{"compound": "trigonal tantalum heminitride", "space_group": "P-31m, No. 162", "system": "V_Ta–Ar complex, argon with 4 N and 5 Ta in its coordination shell", "method": "r2SCAN+rVV10 on rescaled r2SCAN geometries", "remark": "not checked against measurements; the lowest interstitial has a host atom off its site, which may take a high barrier to reach; in the undisturbed crystal it would dissolve less, bind to vacancies more strongly and perhaps move faster", "ZPE-uncorrected E_bind(Ar_i–vacancy) with attraction taken as positive [eV]": 6.48, "Ar–vacancy binding energy (relative to interstitial Ar, positive for attraction, with r2SCAN ZPE correction) [eV]": 6.49}
{"compound": "cubic IrAl", "space_group": "Pm-3m, No. 221", "system": "V_Al–Ar complex, argon with 8 Ir and 6 Al in its coordination shell", "method": "r2SCAN+rVV10 on rescaled r2SCAN geometries", "remark": "not checked against measurements; the real crystal is probably full of vacancies, unlike this ideal one; the small cell strains the interstitial, raising its energy", "ZPE-uncorrected E_bind(Ar_i–vacancy) with attraction taken as positive [eV]": 7.64, "Ar–vacancy binding energy (relative to interstitial Ar, positive for attraction, with r2SCAN ZPE correction) [eV]": 7.65}